Q: What does PET-OMAD-S (machine-learned potential) give for the (101) face of rutile-type WO2 (d_slab = 9.4 Å)?
A: The E_surf is 1.15 J/m².

Q: What does HSEsol give for the (11-20) surface of TlO3Cl (R3m) (8.9 Å film) (remark: doubtful: it includes the strain energy of another functional's geometry)?
A: The E_surf is 0.13 J/m².

Task: estimate the vdW-DF2 result for the (100) face of orthorhombic CdHg2Se2Te (Cmc21) (d_slab = 13.2 Å) (remark: doubtful: it includes the strain energy of another functional's geometry).
Answer: E_surf 0.20 J/m²

Task: estimate the GGA-PBEsol result for the (100) face of tetragonal BaMoFeP2 (I-4m2) (d_slab = 5.8 Å).
Answer: E_surf 1.58 J/m²